Within a collision-limit estimate on PBE0-D3(BJ) with Lindemann falloff, the gas-phase reaction Al(C2H5)2(dmap) → Al(C2H5)(dmap) + C2H5 (dmap: 1-dimethylamino-2-propoxide) (remark: not checked against measurements) is found to have an upper bound on the rate constant as log10(k/s⁻¹), 300 °C, 100 Pa N$_{2}$ of -9.0.
the gas-phase reaction W(C6H6)2 → W(C6H6) + C6H6 was studied in a collision-limit estimate on r2SCAN-D4//PBE0-D3(BJ) with Lindemann falloff (remark: not checked against measurements; a ground state's spin is unsure; the products need a change of spin), where its upper bound on the rate constant as log10(k/s⁻¹), 300 °C, 100 Pa N$_{2}$ equals -15.1.
Within a collision-limit estimate on r2SCAN-D4//PBE0-D3(BJ) with Lindemann falloff, the gas-phase reaction Zn(C2H5)F → ZnF + C2H5 (remark: not checked against measurements) is found to have an upper bound on the rate constant as log10(k/s⁻¹), 300 °C, 100 Pa N$_{2}$ of -7.2.
Within a collision-limit estimate on PBE0-D3(BJ) with Lindemann falloff, the gas-phase reaction Al(CH3CH(CH3)O)(CH3)2 → Al(CH3)2 + CH3CH(CH3)O (remark: not checked against measurements) is found to have an upper bound on the rate constant as log10(k/s⁻¹), 300 °C, 100 Pa N$_{2}$ of -23.2.
Within a collision-limit estimate on r2SCAN-D4//PBE0-D3(BJ) with Lindemann falloff, the gas-phase reaction Al(CH3)3 → Al(CH3)2 + CH3 (remark: not checked against measurements) is found to have an upper bound on the rate constant as log10(k/s⁻¹), 300 °C, 100 Pa N$_{2}$ of -11.4.
Within a collision-limit estimate on CCSD(T)//PBE0-D3(BJ) with Lindemann falloff, the gas-phase reaction CH3CH2CCH → CH3CHCCH + H (remark: not checked against measurements) is found to have an upper bound on the rate constant as log10(k/s⁻¹), 300 °C, 100 Pa N$_{2}$ of -16.6.
Within a collision-limit estimate on ωB97M-V//PBE0-D3(BJ) with Lindemann falloff, the gas-phase reaction Ru(CH2CHCH2)2(cod) → Ru(CH2CHCH2)(cod) + CH2CHCH2 (cod: 1,5-cyclooctadiene) (remark: not checked against measurements; unsure, as CCSD(T) disagrees) is found to have an upper bound on the rate constant as log10(k/s⁻¹), 300 °C, 100 Pa N$_{2}$ of -0.7.
the gas-phase reaction Al(N(CH3)2)2F → Al(N(CH3)2)2 + F was studied in a collision-limit estimate on r2SCAN-D4//PBE0-D3(BJ) with Lindemann falloff (remark: not checked against measurements), where its upper bound on the rate constant as log10(k/s⁻¹), 300 °C, 100 Pa N$_{2}$ equals -41.8.
the gas-phase reaction BHCl2 → BHCl + Cl was studied in a collision-limit estimate on CCSD(T)//PBE0-D3(BJ) with Lindemann falloff (remark: not checked against measurements), where its upper bound on the rate constant as log10(k/s⁻¹), 300 °C, 100 Pa N$_{2}$ equals -32.9.
Within transition-state theory on r2SCAN-D4//PBE0-D3(BJ) with Lindemann falloff, the gas-phase reaction Ni(acac)2 → Ni(acac)(CH3) + CH3C(O)CHCO (acac: acetylacetonate) (remark: the same calculation in ωB97M-V missed its lab check on main-group rates; the saddle lies below the separated products; the program warned about an electronic state; a ground state's spin is unsure; a bond opens before this saddle, over an unknown barrier; the products need a change of spin) is found to have an upper bound on the rate constant as log10(k/s⁻¹), 300 °C, 100 Pa N$_{2}$ of -4.4.
the gas-phase reaction MoO2F2 → MoOF2 + O was studied in a collision-limit estimate on r2SCAN-D4//PBE0-D3(BJ) with Lindemann falloff (remark: not checked against measurements), where its upper bound on the rate constant as log10(k/s⁻¹), 300 °C, 100 Pa N$_{2}$ equals -41.8.
the gas-phase reaction SiBr(CH3)3 → SiBr(CH3)2 + CH3 was studied in a collision-limit estimate on PBE0-D3(BJ) with Lindemann falloff (remark: not checked against measurements), where its upper bound on the rate constant as log10(k/s⁻¹), 300 °C, 100 Pa N$_{2}$ equals -14.8.